Computed values

Formula & Space group & Case & Functional & Remark & Result \\
\hline
ZrNi4In & F-43m & point defect Au_Ni, 1/16 substitution & DFT (LDA) & - & density of states within about 0.4 eV of the Fermi level 0.843 states/eV per atom \\
VMoP2 & P-3m1 & - & TASK & - & density of states within about 0.4 eV of the Fermi level 0.409 states/eV per atom \\
TaW2Mo5 & I4/mmm & point defect W_Ta[0], supercell of 32 atoms & DFT-HSE06 & - & density of states within about 0.4 eV of the Fermi level 0.381 states/eV per atom \\
Hf2Ta3Nb2C7 & R-3m & - & DFT-r2SCAN & - & density of states within about 0.4 eV of the Fermi level 0.277 states/eV per atom \\
Ag2Cu3Al8 & Cmmm & - & vdW-DF-C09 & - & density of states within about 0.4 eV of the Fermi level 0.266 states/eV per atom \\
Ba2Hg & I4/mmm & point defect Ga_Hg, 1/9 substitution & DFT-HSE06 & - & density of states within about 0.4 eV of the Fermi level 0.797 states/eV per atom \\
Sc4Ta2B3C & P1 & - & DFT-r2SCAN & - & density of states within about 0.4 eV of the Fermi level 0.587 states/eV per atom; shear modulus (Hill average) 70.14 GPa; Young's modulus (Hill average) 174.4 GPa; energy of mixing from Sc2TaC2 and Sc2TaB2 in the C2/c structure -2.459 meV/atom; Poisson's ratio (Hill average) 0.243; longitudinal speed of sound in a polycrystal 5.806 km/s \\
Sr2Pt4Zn3Ga & P-4m2 & - & r2SCAN-L & - & density of states within about 0.4 eV of the Fermi level 0.340 states/eV per atom \\
In2TaNbN4 & P-6m2 & point defect C_N (next to 3 In and 3 Nb), 6.25% C doping & DFT-PBEsol & - & density of states within about 0.4 eV of the Fermi level 0.163 states/eV per atom \\
TaNbW2C3 & R3m & N substituting for C (site 3 of 3), 1 in 12 & DFT-PBEsol & - & density of states within about 0.4 eV of the Fermi level 0.447 states/eV per atom \\
Ba2Pt3Ga & Pmm2 & point defect Si_Ga, 1/4 substitution & DFT (LDA) & - & density of states within about 0.4 eV of the Fermi level 0.500 states/eV per atom \\
MgRuIrSn & F-43m & - & DFT-r2SCAN & - & density of states within about 0.4 eV of the Fermi level 0.393 states/eV per atom \\
Sc6Ga2O & Fm-3m & - & mBEEF & - & density of states within about 0.4 eV of the Fermi level 0.983 states/eV per atom \\
Y6GaBi2 & P-62m & point defect Ga_i[0], supercell of 27 atoms & DFT-PBEsol & - & density of states within about 0.4 eV of the Fermi level 1.048 states/eV per atom \\
LaHfAu2Ga2 & Amm2 & neutral Au vacancy, 24-atom cell & AM05 & doubtful: the average over energy may be far from the value at the Fermi level itself, and can even change the other way & density of states within about 0.4 eV of the Fermi level 0.665 states/eV per atom \\
HfZr2PtTe8 & P3m1 & point defect Vac_Zr[0] (site 2 of 2), supercell of 36 atoms & SOGGA & doubtful: the cell's symmetry or starting geometry may have kept it from a lower structure & density of states within about 0.4 eV of the Fermi level 0.392 states/eV per atom \\
CrGeO4 & I41md & - & TM & - & density of states within about 0.4 eV of the Fermi level 0.168 states/eV per atom; spin polarisation near the Fermi level 98.91 %; largest spin moment on one atom 2.039 μB \\
W2V2S5Se3 & P3m1 & neutral V vacancy (next to 6 S), 36-atom cell & DFT-r2SCAN & - & density of states within about 0.4 eV of the Fermi level 0.169 states/eV per atom; largest spin moment on one atom 0.978 μB \\
Sc2Pt4AlGe & Amm2 & - & DFT-HSE06 & - & density of states within about 0.4 eV of the Fermi level 0.217 states/eV per atom \\
palladium silicide & P31m & point defect Ca_Pd (4-fold site), 1/18 substitution & HSE12 & - & density of states within about 0.4 eV of the Fermi level 0.179 states/eV per atom \\
Pd3Te4 & C2/m & - & DFT-PBEsol & - & density of states within about 0.4 eV of the Fermi level 0.490 states/eV per atom; shear modulus (Hill average) 26.35 GPa; Young's modulus (Hill average) 72.01 GPa; Poisson's ratio (Hill average) 0.366; longitudinal speed of sound in a polycrystal 3.797 km/s; transverse speed of sound in a polycrystal 1.744 km/s \\
In3AsS2 & Immm & - & r2SCAN+SOC & - & density of states within about 0.4 eV of the Fermi level 0.243 states/eV per atom \\
Ni2AgIn3 & Cmmm & point defect Zn_Ag, 1/6 substitution & DFT-r2SCAN & - & density of states within about 0.4 eV of the Fermi level 0.430 states/eV per atom \\
Zr3TiWSi3 & P-6c2 & point defect Hf_Ti, 1/4 substitution & DFT-HSE06 & - & density of states within about 0.4 eV of the Fermi level 0.456 states/eV per atom \\
PdCuAl2 & P4/mmm & point defect Vac_Al[0], supercell of 32 atoms & DFT-PBEsol & - & density of states within about 0.4 eV of the Fermi level 0.255 states/eV per atom \\
MgScPt & Pnma & - & DFT-PBEsol & - & density of states within about 0.4 eV of the Fermi level 0.625 states/eV per atom \\
Mg6GaSn & P4/mmm & Ge substituting for Sn, 1 in 8 & DFT (LDA) & - & density of states within about 0.4 eV of the Fermi level 0.343 states/eV per atom \\
AuBi2As & R3m & point defect Ge_As, 1/7 substitution & vdW-DF-C09 & - & density of states within about 0.4 eV of the Fermi level 0.443 states/eV per atom \\
β-TiCu4(100) slab & - & 4.5 Å thin film & DFT (LDA) & - & density of states within about 0.4 eV of the Fermi level 0.633 states/eV per atom \\
YRhGa & Pnma & In substituting for Ga, 1 in 8 & DFT (LDA) & - & density of states within about 0.4 eV of the Fermi level 0.595 states/eV per atom \\
Ir3Si & I4/mcm & Rh substituting for Ir (13-fold site), 16.7% Rh & mBEEF & - & density of states within about 0.4 eV of the Fermi level 0.620 states/eV per atom \\
A15 V3Ge & Pm-3n & point defect Mg_Ge, 1/8 substitution & BLYP & - & density of states within about 0.4 eV of the Fermi level 1.328 states/eV per atom \\